Simulation summary

Task: estimate the BEEF-vdW result for cubic FeMn (#221) (remark: doubtful).
Answer: energy relative to the Pmma phase 34.72 meV atom⁻¹